Calculated properties

GaAlS3 (C2/m), (100) surface, 7.6 Å film by RPBE → IP 5.8 eV
GeSi2 (C2/c), (001) surface, 16.2 Å film, hydrogen-capped by BLYP → IP 4.3 eV
Ga2SeS (R3m), sheet, 1 layer by PBEsol+D3(BJ) (remark: doubtful) → IP 5.9 eV
monoclinic NaO$_{3}$Cl(001) surface (P2$_{1}$/m), 6.2 Å thick by DFT (PBEsol) → IP 6.8 eV
monoclinic SnSSe (Cm), nanosheet, 1-layer-thick film by vdW-DF-C09 (remark: doubtful) → IP 6.2 eV
YNbO4 (P2/c), (001) surface, 7.9 Å film by DFT (PBEsol) → IP 7.2 eV
trigonal NiTeSe(11$\bar{2}$0) surface (P3m1), 3.7 Å thick by r²SCAN+rVV10 → IP 4.5 eV
MoS$_{2}$ (molybdenum disulphide), neutral molybdenum-on-sulfur antisite (Mo$_{\mathrm{S}}$) in a sheet, 36-atom supercell by DFT (PBEsol) (remark: doubtful) → IP 4.8 eV
trigonal ordered Sc$_{0.5}$Ga$_{0.5}$N(11$\bar{2}$0) surface (P3m1), 6.7 Å thick by DFT (PBE) → IP 4.5 eV
orthorhombic InI (indium(I) iodide) (Cmcm), (001) surface, 9.3 Å thick by r2SCAN meta-GGA → IP 5.4 eV
Na3LiI4 (R-3m), (10-10) surface, 5.2 Å film by WC → IP 5.6 eV
wurtzite GaSb (P63mc), (10-10) surface, 15.2 Å film by DFT (PBE) → IP 4.5 eV [experiment: GaSb (F-43m): ionisation energy = 4.76 eV]